DFT results

Formula  Case  Functional  Remark  ¹⁷O quadrupolar coupling constant C_Q [MHz]
a-Ga-Zn-O (cation ratio Ga:Zn = 5:1)  O atom (bonded to 3 Ga; 3.21 Å from the defect) at an O vacancy (charge 0; the missing O was bonded to 3 Ga; nearest metals Ga at 1.6 Å, Ga at 1.6 Å, Ga at 2.3 Å, Ga at 3.3 Å and Ga at 3.7 Å)  HSE06 on r2SCAN geometries  such values missed their lab check; a learned potential made the glass  4.57